DFT results

crystal  space group  method  result
MgScZr₂  Pmm2  OFR2  volume 22.8 A^3/atom
LiGaTe₂  P4̄m2  r2SCAN  volumetric mass density 4.646 g/cm3; mean nearest-neighbour distance 2.667 Å; cell parameter a 4.262 Å; lattice constant c 6.531 Å; average Te-site bond length (4 nearest neighbors) 2.685 Å